Calculated properties

With HSE06 + SOC, we obtain for mobile holes (h⁺) in orthorhombic WO(P2O7) (space group Pnma) (remark: The holes are so heavy that they may hop rather than move in bands, which the calculation assumes) a peak τ-scaled power factor σS²/τ at room temperature of 4.4 ×10¹⁰ W/(m K² s), a peak τ-scaled power factor σS²/τ at 600 K of 5.5 ×10¹⁰ W/(m K² s) and a peak τ-scaled power factor σS²/τ at 900 K of 5.7 ×10¹⁰ W/(m K² s).
With r2SCAN and r2SCAN+rVV10, we obtain for tetragonal Ag2BeSiTe4 (space group I-4) (remark: signs depend on the cell's orientation) an ionic contribution to the clamped EO tensor element r41 of -0.49 pm/V, an ionic contribution to the clamped EO tensor element r63 of -0.13 pm/V, an ionic contribution to the clamped EO tensor element r13 of 0.10 pm/V and an ionic contribution to the clamped EO tensor element r51 of 0.29 pm/V.